amorphous InGaZnO4 of low density (5.53 g/cm³), O atom (bonded to 2 In and 1 Ga; 3.95 Å from the defect) at an O vacancy (charge 0; the missing O was bonded to 3 In and 1 Zn; nearest metals In at 1.7 Å, Zn at 2.0 Å, In at 2.5 Å, In at 2.9 Å and In at 2.9 Å); LAK on r2SCAN geometries (remark: such values missed their lab check; a learned potential made the glass); nuclear quadrupole coupling constant C_Q of ¹⁷O 4.50 MHz